compound  system  functional  result
gas-phase silyl group transfer between InCl3 and SiH4 producing In(SiH3)Cl2 and HCl  -  ωB97X-D3(BJ)  d(In–Si) of the new bond in the first product 2.52 Å; first-product Mayer bond order for the newly created In–Si bond 0.94; q_In (Hirshfeld, product 1) 0.52 e; length of the new hydrogen–chlorine bond in the second reaction product 1.28 Å; Mayer bond order (MBO) of the newly formed H–Cl bond in the second product 0.99
gas-phase silyl group transfer between InCl3 and SiHCl3 producing In(SiCl3)Cl2 and HCl  -  ωB97X-D3(BJ)  d(In–Si) of the new bond in the first product 2.52 Å; first-product Mayer bond order for the newly created In–Si bond 0.89; q_In (Hirshfeld, product 1) 0.52 e; length of the new hydrogen–chlorine bond in the second reaction product 1.28 Å; Mayer bond order (MBO) of the newly formed H–Cl bond in the second product 0.99
gaseous In(SiMe3)Cl2⁺  doublet, cation of: dichloro(trimethylsilyl)indium  ωB97X-D3(BJ)  d(In–Si) 2.791 Å; In–Cl interatomic distance (central atom to ligand) 2.262 Å; bond angle ∠(Cl–In–Cl) 139 deg; smallest chlorine–indium–silicon angle 107 deg; largest ∠Cl–In–Si 114 deg
gaseous In(SiH3)  name: (silyl)indium  ωB97X-D3(BJ)  d(In–Si) 2.687 Å